Simulation summary

Crystal & System & Functional & Remark & ¹¹⁵In quadrupole coupling C_Q (eQV_zz/h) [MHz] & Asymmetry η_Q of the quadrupole coupling tensor \\
\hline
low-density non-crystalline InGaZnO4 (mass density 4.75 g/cm³) & In atom (with a share of the trapped electrons; neighbours O at 2.28 and 2.30 Å; nearest metal Zn at 3.39 Å; 3.65 Å from the defect) at an O vacancy holding one H (charge -1; as H on metal; the missing O was bonded to 2 In and 1 Ga; nearest metals Ga at 1.6 Å, In at 2.3 Å, Ga at 3.3 Å, In at 3.6 Å and In at 3.7 Å) & HSE06 on r²SCAN geometries & such values missed their lab check, which had only other elements; a learned potential made the glass; metals trap two of the electrons, and in HSE06 such forms are almost never as stable as charge +1 & 296 & 0.16 \\